First-principles data

DFT (PBE) predicts that PdCo3 (R-3m) has a density of 9.657 g/cm³, a mean distance to the nearest neighbour of 2.498 Å, a lattice constant a of 2.596 Å, a lattice constant c of 25.03 Å and a mean distance from the Pd site to its 12 nearest neighbours of 2.635 Å.
DFT (PBEsol) predicts that In2B4NSb5 (P3m1) has a density of 6.268 g/cm³, a mean distance to the nearest neighbour of 2.239 Å, a lattice constant a of 3.338 Å, a lattice constant c of 24.59 Å and a mean distance from the B site to its first shell of neighbours of 2.105 Å.
r2SCAN meta-GGA gives Ge4S2SeTe (Pmmm) a density of 5.261 g/cm³, a mean distance to the nearest neighbour of 2.778 Å, a lattice constant a of 3.968 Å, a lattice constant b of 5.628 Å, a lattice constant c of 7.931 Å and a mean distance from the Ge site to its 6 nearest neighbours of 2.808 Å.
r2SCAN meta-GGA predicts that Hf3CN2 (C2/m) (C2/m ordered phase, 39% dissimilar pairs) has a density of 13.48 g/cm³, a mean distance to the nearest neighbour of 2.244 Å, a lattice constant a of 10.68 Å, a lattice constant b of 3.223 Å, a lattice constant c of 9.115 Å and a β of the conventional cell of 115.3 °.